Simulation summary

At the r²SCAN+rVV10 level, a surface Mo atom (bonded to 10 Mo, and to Ti and Cl of the adsorbate; level with the adsorbate-free surface's top heavy atom; one of 3 alike) beside the adsorbed product of the step TiCl4 → TiCl3* + Cl* on bare Mo(110) (coverage 0.89 per nm²) (remark: the product may have lower forms) shows a smallest bond length d(Mo–Mo) of 2.63 angstrom, a longest Mo-Mo bond distance of 3.20 angstrom, a bond length between surface Mo and adsorbate Ti of 2.59 angstrom and a bond length between surface Mo and adsorbate Cl of 2.61 angstrom. According to LDA on r²SCAN+rVV10 geometries, a slab model of the monoclinic Hf0.5Zr0.5O2 (011) surface (P21/c, free-standing, 10 cation layers) (alternating Hf and Zr planes, bare surfaces) (remark: not checked against measurements) has a surface energy σ (mean of both faces) of 1.76 J/m2, an energy measured from that of the bulk P21/c monoclinic structure of 412.8 meV per cation and an absolute difference in E_vac between the top and bottom surfaces of 0.02 eV. At the r²SCAN with HSE06 band edges level, As_{Al} in YAl3N4 in Cm, No. 8 (ordered alloy, Wyckoff position 2a, coordinated by 4 N at an average distance of 1.96 Å) (remark: the host's gap may be too narrow) shows a (+2/0) level relative to the valence band maximum of 1.88 eV, a (+2/0) level's depth below the conduction band minimum of 1.83 eV, a (0/-2) level relative to the valence band maximum of 2.91 eV and a (0/-2) level's depth below the conduction band minimum of 0.80 eV. According to scalar-relativistic r²SCAN, an isolated Y⁰–Y⁰ atom pair (lowest state found, impact parameter b = 0, vs. E_cm) (remark: not checked against measurements) has a minimum internuclear distance at a collision energy of 1 eV of 2.098 angstrom, a minimum internuclear distance at a collision energy of 3 eV of 1.955 angstrom, a minimum internuclear distance at a collision energy of 10 eV of 1.726 angstrom, a minimum internuclear distance at a collision energy of 30 eV of 1.470 angstrom, a minimum internuclear distance at a collision energy of 100 eV of 1.175 angstrom and a minimum internuclear distance at a collision energy of 300 eV of 0.909 angstrom. According to r²SCAN+rVV10, a free-standing (010) film of 2 cation layers cut from antipolar orthorhombic (Pbca) ZrO2 (indexed on a 10.1 × 5.3 × 5.1 Å cell, bare) (remark: not checked against measurements; the film left that phase as it relaxed, and what it became depends on the search) has a surface excess stress per side of the slab, parallel to the 5.08 Å cell axis (negative if compressive) of -1.54 N/m, a half the slab's total excess 2D stress perpendicular to the 5.08 Å lattice vector (tensile positive) of -3.47 N/m and a magnitude of the excess shear stress per face along the 5.08 Å cell edge of 0.00 N/m. At the r²SCAN+rVV10 level, Mg-Ti co-doped wurtzite GaN with 8.33% Mg and 8.33% Ti on the cation sites (fully relaxed, single Ga40Mg4Ti4N48 SQS, single domain) (remark: not checked against measurements) shows an elastic stiffness coefficient c11 (Voigt notation) of 332 GPa, an elastic stiffness coefficient c12 (Voigt notation) of 136 GPa, an elastic stiffness coefficient c13 (Voigt notation) of 105 GPa, an elastic stiffness coefficient c33 (Voigt notation) of 341 GPa and an elastic stiffness coefficient c44 (Voigt notation) of 88 GPa. At the optB86b-vdW on r²SCAN geometries level, vacancy-assisted Mo migration in WSi2 in I4/mmm, No. 139 (substitutional on the W site, paired with a W vacancy, chemical potentials limited by the elemental phases or spontaneous vacancy formation, competing compounds neglected) (remark: the same calculation in r2SCAN missed its lab check; may not be converged with the cell's size; a structure wasn't relaxed in its final electronic state; an upper bound; diffusion in real samples may be far faster) shows a diffusion activation energy at the equilibrium vacancy concentration under W-rich conditions of 9.57 eV and a diffusion activation energy at the equilibrium vacancy concentration under Si-rich conditions of 8.65 eV. According to DFT-PBEsol, oxygen-deficient HfO2 in the antipolar Pbca phase, with 1.56% of oxygen sites empty and no charge compensation (Hf32O63 cell, energetically most favorable orientation of this phase when held to the polar phase's (001) plane at -2% equibiaxial strain) (remark: not checked against measurements) has a relative energy with respect to the ferroelectric Pca2_1 film of -45.3 meV per formula unit. At the harmonic transition-state theory on optB88-vdW//rev-vdW-DF2 level, HI_ads → H_ads + I_ads on I-precovered Ru(0001), with 5.9 × 10^14 I atoms/cm² already on the surface (supercell area of 1.02 nm²) (remark: the same calculation in rev-vdW-DF2 missed its lab check on clean surfaces' barriers; any barrier to entering the layer is left out; the saddle is mainly another motion than the bond's breaking) shows a log₁₀ of the reaction probability per gas-surface collision at 300 °C, without blocking by the layer of 0.0. At the DFT-r2SCAN level, an O atom (bonded to 2 In and 1 Ga; 2.47 Å from the defect) at an O vacancy holding one H (charge +1; as H on metal; the missing O was bonded to 1 In and 2 Ga; nearest metals Ga at 2.1 Å, Ga at 2.5 Å, In at 3.1 Å, Ga at 3.2 Å and Ga at 3.6 Å) in amorphous In-Ga-O with In:Ga = 2:1 (remark: such values missed their lab check; a learned potential made the glass) shows a C_Q(¹⁷O) of 4.66 MHz and a η_Q of 0.44. At the ωB97M-V/C-PCM//B3LYP-D4 level, the aqueous cleavage of the Ga-As bond of GaCl2(H2O)-AsH2 (a cluster model of GaAs) by H3PO4 (3 further explicit waters, etchant at 1 mol/L, an alternative to the lowest path found, a path on which the metal first binds the new group) (remark: this method missed its lab check; the metal has fewer neighbors than in many solids, so may react far more easily than its film; the metal may hold too few waters; ωB97M-V's barriers on metals are below measured ones) shows an activation free energy at 25 °C (largest rise from the reactants or any earlier minimum) of 81.1 kJ/mol. According to optB88-vdW//r²SCAN+rVV10, the reaction O-H* + Hf(MeCp)2Me(OMe) → O-Hf(MeCp)2(OMe)* + CH4 (Hf(MeCp)2Me(OMe) = methoxo(methyl)bis(methylcyclopentadienyl)hafnium) at a full inhibitor layer of butylphosphonic acid (bound by BuPO3H2 + OH* → PC4H10O3* + H2O; 3.3 per nm²), less one molecule per cell, on amorphous HfO2 surface with an OH density of 6.7 nm⁻² (surface cell area 1.19 nm²) (remark: not checked against measurements; an unconfirmed saddle; one patch of a glass that a learned potential made) has an apparent activation energy relative to the separated reactants of -0.57 eV, an E_TS − E_IS, with the adsorbed state as initial state (IS) of 0.83 eV and a shift of the transition-state energy by the inhibitor, inhibited less uninhibited surface, each at its best site of 0.08 eV. At the HSE06 on r²SCAN+rVV10 geometries level, neodymium-doped zinc blende AlN, 25 at.% on the cation sublattice (no applied stress, one SQS realization with cell contents Al36Nd12N48) (remark: not checked against measurements) shows a relative energy with respect to the wurtzite phase of 110.5 meV per formula unit. At the DFT-PBEsol level, the Y adatom on Al/Y-terminated D019 Al3Y(0001) (ideal cut) (remark: the same calculation in r2SCAN missed its lab check on pure metals' adatoms; this ideal face wouldn't be stable in equilibrium) shows a hopping barrier of 1.66 eV, a ΔE_f + ΔE_m for diffusive transport, stoichiometric crystal at 300 °C of 2.17 eV and a migration barrier counted from the lowest metastable state on its path of 0.84 eV. According to B3LYP-D4/C-PCM with 12 explicit outer waters, [Fe(CH3N5)2(OH)2(H2O)2]+ in water (octahedral, sextet, ligand bound by 2 ring N, protonated at ring N ×2; ligand, in any protonation state: 5-aminotetrazolate) has a Fe–N(ligand ring) bond length (mean) of 2.206 angstrom, a mean Fe–OH bond distance of 1.920 angstrom, a d_avg(Fe–OH₂) of 2.129 angstrom, a number of hydrogen bonds accepted from the solute by outer-shell water molecules of 8 and a H-bond count with outer waters (solute as acceptor) of 6. According to r²SCAN+rVV10, tetragonal (P42/nmc) HfO2 co-doped with 3.12 at.% La and 3.12 at.% Ta (cation basis) (no applied stress, one SQS realization with cell contents Hf30LaTaO64) (remark: the tetragonal cell is distorted, and is tetragonal only on average) has a mean net Bader charge of La of 2.15 e, a mean net Bader charge of Hf of 2.74 e, a mean net Bader charge of Ta of 3.03 e and a mean net Bader charge of O of -1.36 e. According to RPBE on r²SCAN geometries, Pt_{N} in HfN in Fm-3m, No. 225 (chemical-potential range limited by precipitation of the pure elements or by vacancies forming spontaneously, without other compounds as competing phases) (remark: not checked against measurements) has a heat of solution of bulk platinum at the Hf-rich limit of 2.75 eV and a heat of solution of bulk platinum at the N-rich limit of 3.52 eV. According to ωB97M-V//r²SCAN+rVV10, the reaction Al* + PMe3(g) → Al(PMe3)* at a top Al atom (originally bonded to 3 F and 3 O) on fluorine-passivated α-Al2O3(0001) with 10.2 fluorine atoms per nm² (rebuilt surface, 1.37 nm² simulation cell) (remark: not checked against measurements; a state may be metastable; the starting site has a lower form; the surface has many rebuilt forms, and lower ones may exist) has a reaction energy for uptake of the ligand of -2.12 eV. According to DFT-r2SCAN, B migration by the interstitial mechanism in Cu in Fm-3m (at the highest saddle for diffusion in three dimensions, B next to 6 Cu) (remark: rough, from a coarse k-mesh) has an Ω_rel of 12.4 Å3. At the B2GP-PLYP-D3(BJ)//ωB97X-D3(BJ) level, the gas-phase dissociative ionization e⁻ + MgEt(OH) → Mg(OH)⁺ + C2H5 + 2 e⁻ (remark: not checked against measurements) shows a thermodynamic energy threshold E_thr at 0 K of 9.81 eV. At the DFT-HSE06 level, a Si dangling bond (backed by three C) near the interface of SiO2 on the polar faces of 4H-SiC (model 3) (0.7 Å into the 4H-SiC from interface 1, the Si face, (0001), of 4H-SiC against SiO2) (remark: one site in one model) shows a total spin magnetisation in charge state -1 of 0.00 Bohr magnetons, a nearest-neighbour distance of the Si atom (Si–C), q = -1 of 1.998 angstrom and an IAO charge of the Si atom, charge state -1 of 0.25 e. At the DFT-r2SCAN level, an O atom (neighbours Ga at 1.81 Å (which has 4 O), In at 2.18 Å (6 O), In at 2.20 Å (5 O); 2.52 Å from the defect) at an O vacancy (charge +2; the missing O was bonded to 3 In and 1 Ga; nearest metals In at 2.2 Å, Ga at 2.2 Å, In at 2.4 Å, In at 2.7 Å and Zn at 3.0 Å) in a-In–Ga–Zn–O with cation ratio In:Ga:Zn = 4:1:1 (remark: not checked against measurements; a learned potential made the glass; includes a lasting rearrangement of the glass; without the cell's charged background, about 0.2 eV higher per unit of positive charge; with the core hole its sign may differ) shows an initial-state contribution to the O 1s binding energy shift from the average over O atoms in the defect-free film of 0.19 eV and an initial-state O 1s core-level shift (CLS) from the same atom's binding energy in the pristine structure of 0.67 eV. According to DFT-r2SCAN, polar orthorhombic (Pca21) ZrO2 with Sc on 6.25% of the cation sites and compensating vacancies on 1.56% of the O sites ((111) film at -2% biaxial strain, one quasi-random Zr30Sc2O63 cell, single domain, axis 1 the long one and 3 along the polarization as counted from fluorite) (remark: not checked against measurements) has a piezoelectric strain coefficient d33,f of a clamped thin film, normal to the film plane of -3.15 pm/V. According to DFT-r2SCAN, wurtzite Al0.75Sc0.25N with Y on 8.33% of the cation sites ((0001) film at -2% biaxial strain, one quasi-random Al32Sc12Y4N48 cell, single domain) (remark: not checked against measurements) has an elastic stiffness coefficient c11 (Voigt notation) of 308 GPa, an elastic stiffness coefficient c12 (Voigt notation) of 162 GPa, an elastic stiffness coefficient c13 (Voigt notation) of 129 GPa, an elastic stiffness coefficient c33 (Voigt notation) of 263 GPa and an elastic stiffness coefficient c44 (Voigt notation) of 81 GPa. According to DFT-r2SCAN, O_i defect in amorphous In-Zn oxide, cation ratio In:Zn = 1:2 (at a site where it rests at charge 0 as a peroxide ion, with O bonded to Zn at 2.05 Å, Zn at 2.05 Å, Zn at 2.09 Å, and O bonded to Zn at 2.04 Å, In at 2.19 Å) (remark: a learned potential made the glass; not checked against measurements, and a related check on crystals missed; the RPA puts such levels lower in energy; one site in one model) has a (0/-2) level's depth below the conduction band minimum of 0.53 eV. At the B2GP-PLYP-D3(BJ)//ωB97X-D3(BJ) level, the gas-phase electron-impact dissociative ionization MoH2F4 + e⁻ → H⁺ + MoHF4 + 2e⁻ (remark: not checked against measurements) shows a thermodynamic energy threshold E_thr at 0 K of 15.07 eV. According to DFT-r2SCAN, an In atom (bonded to 6 O at 2.12 to 2.36 Å) in a-In–Ga–Zn–O with cation ratio In:Ga:Zn = 1:3:6 (pristine structure from quench run 3) (remark: such values missed their lab check, which had only other elements; a learned potential made the glass) has a ¹¹⁵In nuclear quadrupole coupling constant (C_Q) of -178 MHz and a η_Q of 0.64. At the LDA on r²SCAN+rVV10 geometries level, tetragonal (P4mm) PbTiO3(001) sandwiched between short-circuited Pt(001) electrodes (17 cation planes thick, ending in PbO, fcc Pt strained to fit the film, single domain, with Ba in place of all the outermost cations at its top interface, polarized toward the top interface) (remark: the same calculation in HSE06 missed its lab check; carriers spilled into the film in r2SCAN+rVV10, so barriers and fields reflect a pinned band edge, not the interface) shows an electron Schottky barrier height with polarization pointing away from the interface of 0.94 eV, a Schottky barrier for electrons Φ_Bn (P toward the contact) of -0.20 eV, a Φ_p (P pointing away from the interface) of 0.65 eV and a p-type Schottky barrier with polarisation pointing towards the interface of 1.78 eV. At the DFT-r2SCAN level, an O atom (bonded to 2 In, 1 Ga and 1 Zn; 3.11 Å from the defect) at an O vacancy (charge 0; the missing O was bonded to 2 In and 2 Zn; nearest metals In at 1.7 Å, Zn at 1.8 Å, In at 2.4 Å, Ga at 3.0 Å and Zn at 3.5 Å) in glassy InGaZnO4 (remark: not checked against measurements; a learned potential made the glass; includes a lasting rearrangement of the glass; with the core hole its sign may differ) shows an initial-state contribution to the O 1s binding energy shift from the average over O atoms in the defect-free film of 0.13 eV and an initial-state O 1s core-level shift (CLS) from the same atom's binding energy in the pristine structure of -0.11 eV. According to DFT-r2SCAN, polar orthorhombic (Pca21) ZrO2 with N on 3.12% of the anion sites and H on 3.12% of the anion sites (variable-cell relaxation to zero stress, Zr32O60N2H2 supercell) has an average low-frequency dielectric constant at constant strain of 25.7, an ε_aa(0) at fixed strain, a being the long axis of 22.0, a clamped static relative permittivity along b of 26.6 and an ε_cc(0) at fixed strain, c being the polar axis of 28.5. At the r²SCAN-D4//PBE0-D3(BJ) level, the gas-phase reaction Ge(OiPr)2 → GeH(OiPr) + Me2CO (remark: not checked against measurements; the saddle lies below the separated products) shows a ΔH^‡(298 K), single step of 112.6 kJ/mol. At the r²SCAN+rVV10//rev-vdW-DF2 level, the reaction 3 Al(CH3CH(CH2)CH3)3(g) + Ti(N(CH3)2)3Cp(g) → Al3Ti(s) + 9 CH3C(CH2)CH3(g) + 3 CH3NCH2(g) + 5/2 C2H4(g) + 7/2 H2(g) (remark: this method missed its lab check, putting depositions too far uphill) shows a reaction energy (electronic) of 11.59 eV, a Gibbs free energy change at 200 °C for gaseous reactants and products each at 1 bar of -0.10 eV, a Gibbs free energy change at 300 °C for gaseous reactants and products each at 1 bar of -2.22 eV and a Gibbs free energy change at 400 °C for gaseous reactants and products each at 1 bar of -4.34 eV.